{"compound": "Cr-Ru-Al compound CrRu5Al4", "space_group": "#123", "system": "(1 1 0) facet, 8.4 Å thick film", "method": "AM05", "net magnetization [μB per atom]": 0.14}
{"compound": "ordered Hf0.2Ti0.8C", "space_group": "#87", "method": "DFT-PBEsol", "remark": "without LO-TO splitting", "top zone-centre optical mode [cm⁻¹]": 695}
{"compound": "ordered CsK0.75Rb0.25HgTe", "space_group": "#16", "method": "MACE-MPA-0 (machine-learned potential)", "formation enthalpy [eV atom⁻¹]": -0.77}
{"compound": "lanthanum gallium aluminum oxide (LaGaAl2O6)", "space_group": "#2", "method": "SCAN", "remark": "doubtful: it includes the strain energy of another functional's geometry", "energy of mixing ΔE_mix (reference states: LaAlO3 and GaAlO3, both in space group P21/m) [meV/atom]": 12.34}
{"compound": "Cs2FeNiC6N6", "space_group": "#225", "system": "neutral Cs monovacancy (V_Cs), 32-site supercell", "method": "DFT-r2SCAN", "average outward relaxation of the first-neighbor shell around the defect [angstrom]": 0.013, "largest displacement of a host atom [angstrom]": 0.050}
{"compound": "Fe-Co-Pt compound FeCo3Pt4", "space_group": "#139", "method": "DFT-PBEsol", "density of electronic states g(E) within roughly 0.4 eV on either side of the Fermi level [states/eV per atom]": 1.050, "spin polarization ratio near the Fermi energy [%]": -49.98, "largest local magnetic moment (spin contribution) [μ_B]": 3.021}
{"compound": "Mg-Mn-Pt compound MgMnPt2", "space_group": "#123", "system": "Mo-for-Mn substitution (Mo_Mn), 1/8 substitution", "method": "DFT-r2SCAN", "remark": "not the ground state", "density of electronic states g(E) within roughly 0.4 eV on either side of the Fermi level [states/eV per atom]": 0.353, "spin polarization ratio near the Fermi energy [%]": 10.86, "net μ_spin per cell [μ_B]": 33.36, "largest local magnetic moment (spin contribution) [μ_B]": 4.130}
{"compound": "Sc4ZrNi5", "space_group": "P4/mmm", "system": "(110) surface, 6.6 Å film", "method": "DFT-r2SCAN", "surface energy [J/m²]": 1.46}
{"compound": "Ir-Zn-Al compound Ir2ZnAl", "system": "slab model of the (110) surface, around 13 Å in thickness", "method": "HISS", "remark": "doubtful", "density of electronic states g(E) within roughly 0.2 eV on either side of the Fermi level [states/eV per atom]": 0.272}
{"compound": "In2S2Se", "space_group": "R-3m", "method": "r2SCAN+D4", "calculated smallest direct gap [eV]": 1.058}
{"compound": "Cs2SnBrI3", "space_group": "Immm", "system": "(100) surface, 11.5 Å film", "method": "rMS-RPBEl", "calculated VBM–CBM gap [eV]": 1.38}
{"compound": "NbB2", "space_group": "P-3m1", "system": "V substituting for Nb, 1 in 18", "method": "DFT (LDA)", "remark": "doubtful: it includes the strain energy of another functional's geometry", "energy of substitution [eV]": 0.19}